Simulation summary

Calculations on the reaction O-[C3H9Si]* + Co(iPr-amd)2 → O-Co(iPr-amd)* + [C3H9Si]iPr-amd (Co(iPr-amd)2 = bis(N,N'-diisopropylacetamidinato)cobalt) at a full inhibitor layer of (dimethylamino)trimethylsilane (bound by SiMe3(NMe2) + H* → SiC3H9* + C2H7N; 0.7 per nm²) on methylated amorphous SiO2 (a model of SiOCH), with 2.8 Si-CH3 and 1.4 OH per nm² (1.45 nm² cell, gas at 10 Pa) with transition-state theory on ωB97M-V//r2SCAN+rVV10 (remark: not checked against measurements; one patch of a glass that a learned potential made; the slab may have a lower form; with estimated vibrations) yield a log10 of the net rate per site in s⁻¹ at 150 °C, for this reaction in the absence of competing ones of -18.7, a log10 of the net rate per site in s⁻¹ at 250 °C, for this reaction in the absence of competing ones of -16.0 and a log10 of the net rate per site in s⁻¹ at 350 °C, for this reaction in the absence of competing ones of -14.2.
Calculations on the reaction C5H14NSi* → CH2* + C4H12NSi* at a full inhibitor layer of (dimethylamino)trimethylsilane (bound by SiMe3(NMe2) → SiC5H14N* + ½ H2; 1.9 per nm²) on pristine Cu(110) (1.08 nm² cell) with transition-state theory on optB88-vdW//r2SCAN+rVV10 (remark: r2SCAN+rVV10 missed its lab check on layers' densities and losses; faster ways of decomposing weren't searched; the product can fall back, so it assumes a further step that takes 1 s; the products may lie far above their lowest places; the saddle may be that of another motion; with estimated vibrations) yield a log10 of the net rate per site in s⁻¹ at 150 °C, for this reaction in the absence of competing ones of -14.2, a log10 of the net rate per site in s⁻¹ at 250 °C, for this reaction in the absence of competing ones of -11.5, a log10 of the net rate per site in s⁻¹ at 350 °C, for this reaction in the absence of competing ones of -9.6 and a log10 of the net rate per site in s⁻¹ at 450 °C, for this reaction in the absence of competing ones of -8.3.
Calculations on the reaction [C2H3O2]* + Ru(cymene)(chd) → [C2H3O2]Ru(cymene)* + chd (Ru(cymene)(chd) = (1,3-cyclohexadiene)(p-cymene)ruthenium) at a full inhibitor layer of acetic acid (bound by AcOH → C2H3O2* + ½ H2; 5.6 per nm²) on pristine TiN(100) (1.78 nm² cell, gas at 10 Pa) with transition-state theory on rev-vdW-DF2//r2SCAN+rVV10 (remark: not checked against measurements; from a constrained structure, not a true saddle; its electronic state is in doubt; the final products' energy is unknown; with estimated vibrations) yield a log10 of the net rate per site in s⁻¹ at 150 °C, for this reaction in the absence of competing ones of -59.4, a log10 of the net rate per site in s⁻¹ at 250 °C, for this reaction in the absence of competing ones of -48.5 and a log10 of the net rate per site in s⁻¹ at 350 °C, for this reaction in the absence of competing ones of -41.1.
With transition-state theory on HSE06-D3(BJ)//r2SCAN+rVV10, we obtain for the reaction O-H* + Ru(EtCp)2 → O-Ru(EtCp)* + EtCpH (Ru(EtCp)2 = bis(ethylcyclopentadienyl)ruthenium) at a full inhibitor layer of aniline (bound by aniline + OH* → C6H6N* + H2O; 3.3 per nm²) on hexagonal La2O3(0001) surface with a hydroxyl density of 10.0 OH/nm² (1.20 nm² cell, gas at 10 Pa) (remark: not checked against measurements; from a constrained structure, not a true saddle; the final products' energy is unknown; the slab has a lower form; the surface has many forms, and lower ones may exist; with estimated vibrations) a log10 of the net rate per site in s⁻¹ at 150 °C, for this reaction in the absence of competing ones of -61.8, a log10 of the net rate per site in s⁻¹ at 250 °C, for this reaction in the absence of competing ones of -50.3 and a log10 of the net rate per site in s⁻¹ at 350 °C, for this reaction in the absence of competing ones of -42.5.
With transition-state theory on r2SCAN+rVV10, we obtain for the reaction O-H* + SiMe2(C2H4CF3)(NMe2) → O-SiMe2(C2H4CF3)* + HNMe2 (SiMe2(C2H4CF3)(NMe2) = (dimethylamino)dimethyl(3,3,3-trifluoropropyl)silane) on amorphous HfO2 with 6.7×10¹⁴ OH/cm² (1.19 nm² cell, gas at 10 Pa) (remark: this method missed its lab check on sticking probabilities; a higher saddle may lie on the way; an upper limit; one patch of a glass that a learned potential made) a log10 of the net rate per site in s⁻¹ at 150 °C, for this reaction in the absence of competing ones of -0.9, a log10 of the net rate per site in s⁻¹ at 250 °C, for this reaction in the absence of competing ones of -1.4, a log10 of the net rate per site in s⁻¹ at 350 °C, for this reaction in the absence of competing ones of -1.9 and a log10 of the net rate per site in s⁻¹ at 450 °C, for this reaction in the absence of competing ones of -2.1.
With transition-state theory on optB88-vdW//r2SCAN+rVV10, we obtain for the reaction Ta(NtBu)(NMe2)3 → Ta(NtBu)(NMe2)2* + NMe2* (Ta(NtBu)(NMe2)3 = (tert-butylimido)tris(dimethylamido)tantalum) at a full inhibitor layer of butanethiol (bound by BuSH → C4H9S* + ½ H2; 5.9 per nm²), less one molecule per cell, on pristine Mo(110) (1.54 nm² cell, gas at 10 Pa) (remark: not checked against measurements; from a constrained structure, not a true saddle; its electronic state is in doubt; the final products' energy is unknown; the inhibitors move aside, over an unknown barrier; with estimated vibrations) a log10 of the net rate per site in s⁻¹ at 150 °C, for this reaction in the absence of competing ones of -67.2, a log10 of the net rate per site in s⁻¹ at 250 °C, for this reaction in the absence of competing ones of -55.5 and a log10 of the net rate per site in s⁻¹ at 350 °C, for this reaction in the absence of competing ones of -47.6.
Calculations on the reaction CCTBA → C12H9Co2O6* + H* (by C-H scission; CCTBA = dicobalt hexacarbonyl tert-butylacetylene) at a full inhibitor layer of aniline (bound by aniline → C6H6N* + ½ H2; 1.9 per nm²), less one molecule per cell, on pristine Ru(0001) (1.57 nm² cell, gas at 10 Pa) with transition-state theory on optB88-vdW//r2SCAN+rVV10 (remark: not checked against measurements; with estimated vibrations) yield a log10 of the net rate per site in s⁻¹ at 150 °C, for this reaction in the absence of competing ones of 4.1, a log10 of the net rate per site in s⁻¹ at 250 °C, for this reaction in the absence of competing ones of 4.1 and a log10 of the net rate per site in s⁻¹ at 350 °C, for this reaction in the absence of competing ones of 4.0.
Calculations on the reaction Ru(tmm)(CO)3 → C7H5O3Ru* + H* (by C-H scission; Ru(tmm)(CO)3 = tricarbonyl(trimethylenemethane)ruthenium) at a full inhibitor layer of ethanol (bound by EtOH → C2H5O* + ½ H2; 6.7 per nm²) on pristine W(110) (1.48 nm² cell, gas at 10 Pa) with transition-state theory on r2SCAN+rVV10 (remark: not checked against measurements; assumes that the H is carried off; from a constrained structure, not a true saddle; the inhibitors move aside, over an unknown barrier; the top may be a constrained point on the way into the layer; with estimated vibrations) yield a log10 of the net rate per site in s⁻¹ at 150 °C, for this reaction in the absence of competing ones of -31.7, a log10 of the net rate per site in s⁻¹ at 250 °C, for this reaction in the absence of competing ones of -26.3 and a log10 of the net rate per site in s⁻¹ at 350 °C, for this reaction in the absence of competing ones of -22.6.
With transition-state theory on rev-vdW-DF2//r2SCAN+rVV10, we obtain for the reaction MoCl5 → MoCl4* + Cl* at a full inhibitor layer of phenylphosphonic acid (bound by PhPO3H2 + OH* → PC6H6O3* + H2O; 3.6 per nm²), less one molecule per cell, on amorphous Al2O3 with 7.2×10¹⁴ OH/cm² (1.11 nm² cell, gas at 10 Pa) (remark: not checked against measurements; an unconfirmed saddle; one patch of a glass that a learned potential made; the product can fall back, so it assumes a further step that takes 1 s; the reference layer relaxed to a lower form; the slab has a lower form; with estimated vibrations) a log10 of the net rate per site in s⁻¹ at 250 °C, for this reaction in the absence of competing ones of -24.7, a log10 of the net rate per site in s⁻¹ at 400 °C, for this reaction in the absence of competing ones of -22.2 and a log10 of the net rate per site in s⁻¹ at 550 °C, for this reaction in the absence of competing ones of -20.7.
Calculations on the reaction [C2H5O]* + HfCl4 → Cl* + [C2H5O]HfCl3 at a full inhibitor layer of ethanol (bound by EtOH + OH* → C2H5O* + H2O; 3.4 per nm²) on a-MoO3 surface (4.1 OH nm⁻²) representing the native oxide of molybdenum (1.46 nm² cell, gas at 10 Pa) with transition-state theory on r2SCAN+rVV10 (remark: not checked against measurements; from a constrained structure, not a true saddle; one patch of a glass that a learned potential made; with estimated vibrations) yield a log10 of the net rate per site in s⁻¹ at 150 °C, for this reaction in the absence of competing ones of -2.0, a log10 of the net rate per site in s⁻¹ at 250 °C, for this reaction in the absence of competing ones of 1.8 and a log10 of the net rate per site in s⁻¹ at 350 °C, for this reaction in the absence of competing ones of 3.5.
Calculations on the reaction Ru(C5H5)(CO)2* + H2 → RuH(CO)2* + CpH on β-Si3N4(0001) with 6.0 OH and 6.0 NH per nm², carrying the product of O-H* + RuCpEt(CO)2 → O-Ru(C5H5)(CO)2* + C2H6 (1.50 nm² cell, gas at 10 Pa) with transition-state theory on optB88-vdW//r2SCAN+rVV10 (remark: not checked against measurements; a lower path may exist; the slab has a lower form; with estimated vibrations) yield a log10 of the net rate per site in s⁻¹ at 150 °C, for this reaction in the absence of competing ones of -18.5, a log10 of the net rate per site in s⁻¹ at 250 °C, for this reaction in the absence of competing ones of -14.3, a log10 of the net rate per site in s⁻¹ at 350 °C, for this reaction in the absence of competing ones of -11.4 and a log10 of the net rate per site in s⁻¹ at 450 °C, for this reaction in the absence of competing ones of -9.3.
Calculations on the reaction Ru(dmbd)(CO)3 → Ru(dmbd)(CO)2* + CO (Ru(dmbd)(CO)3 = tricarbonyl(2,3-dimethylbutadiene)ruthenium) on 2×1 reconstruction of Si(100) with one NH2 and one H coadsorbed on each dimer and NH2 at the same end of every dimer in a row (1.18 nm² cell, gas at 10 Pa) with transition-state theory on r2SCAN+rVV10 (remark: this method missed its lab check on sticking probabilities) yield a log10 of the net rate per site in s⁻¹ at 150 °C, for this reaction in the absence of competing ones of -13.8, a log10 of the net rate per site in s⁻¹ at 250 °C, for this reaction in the absence of competing ones of -11.4, a log10 of the net rate per site in s⁻¹ at 350 °C, for this reaction in the absence of competing ones of -9.7 and a log10 of the net rate per site in s⁻¹ at 450 °C, for this reaction in the absence of competing ones of -8.4.
Calculations on the reaction [C6H5N]H* + Zr(NMe2)4 → [C6H5N]Zr(NMe2)3* + HNMe2 (Zr(NMe2)4 = tetrakis(dimethylamido)zirconium) at a full inhibitor layer of aniline (bound by aniline + OH* → C6H6N* + H2O; 2.3 per nm²), less one molecule per cell, on hydroxylated monoclinic ZrO2(-111) facet bearing 4.5 bridging OH groups per square nanometer (1.33 nm² cell, gas at 10 Pa) with transition-state theory on ωB97M-V//r2SCAN+rVV10 (remark: not checked against measurements; with estimated vibrations) yield a log10 of the net rate per site in s⁻¹ at 150 °C, for this reaction in the absence of competing ones of -3.1, a log10 of the net rate per site in s⁻¹ at 250 °C, for this reaction in the absence of competing ones of 0.0 and a log10 of the net rate per site in s⁻¹ at 350 °C, for this reaction in the absence of competing ones of 0.1.
Calculations on the reaction Hf(NMe2)4 → Hf(NMe2)3* + NMe2* (Hf(NMe2)4 = tetrakis(dimethylamido)hafnium) at a full inhibitor layer of butylphosphonic acid (bound by BuPO3H2 → PC4H10O3* + ½ H2; 5.4 per nm²) on pristine Co(0001) (1.47 nm² cell, gas at 10 Pa) with transition-state theory on optB88-vdW//r2SCAN+rVV10 (remark: not checked against measurements; a surface atom is drawn up, over an unknown barrier; from a constrained structure, not a true saddle; the final products' energy is unknown; the top may be a constrained point on the way into the layer; with estimated vibrations) yield a log10 of the net rate per site in s⁻¹ at 150 °C, for this reaction in the absence of competing ones of -57.2, a log10 of the net rate per site in s⁻¹ at 250 °C, for this reaction in the absence of competing ones of -47.3 and a log10 of the net rate per site in s⁻¹ at 350 °C, for this reaction in the absence of competing ones of -40.5.